Q: What does AM05 give for Ba₃SrBi₂S (barium strontium bismuth sulfide) (Immm) (remark: doubtful: the cell and its end members may not have kept one structure)?
A: The ΔE_mix vs. I4/mmm Sr₄Bi₂S and I4/mmm Ba₄Bi₂S is -32.43 meV per atom.